Computed values

r2SCAN+U+rVV10 run on MnLiRbCl4 [P2_1/m] finished: ΔE_hull = 82 meV per atom, density = 2.83 g/cm^3
r²SCAN run on RuMg2Ag3O6 [C2/m] finished: average Bader volume of Ag = 16.4 Å³, average Bader volume of Mg = 4.5 Å³, average Bader volume of Ru = 9.7 Å³, average Bader volume of O = 12.0 Å³
r2SCAN+rVV10 run on orthorhombic SiS2 finished: calculated electronic band gap = 3.1 eV
r²SCAN run on ZnCuZr2 [P4/mmm] finished: 11 component of the elastic stiffness tensor in Voigt notation = 165 GPa, 12 component of the elastic stiffness tensor in Voigt notation = 83.0 GPa, 13 component of the elastic stiffness tensor in Voigt notation = 107 GPa, 33 component of the elastic stiffness tensor in Voigt notation = 140 GPa, 44 component of the elastic stiffness tensor in Voigt notation = 42.2 GPa, 66 component of the elastic stiffness tensor in Voigt notation = 8.2 GPa